Calculated properties

Compound; System; Theory; Remark; Isotropic component of the ¹H hyperfine tensor [MHz]; Electron–nuclear dipolar coupling A_dip of ¹H (A∥ = A_iso + 2A_dip) [MHz]; Spin density integrated over the atom's Voronoi cell [electrons]; p-orbital spin population in the atom's PAW sphere [electrons]
gallium nitride GaN; vacancy-H pair (V_Ga–Hᵢ), charge +1, spin 3/2, about Cs symmetry, nucleus: H with 1 N at 1.02 Å, part of the defect, 2.7 Å from the atom with the most spin; HSE06; "a state with opposed spins is lower; the ground state is unsure"; 0.08; 1.64; 0.040; 0.001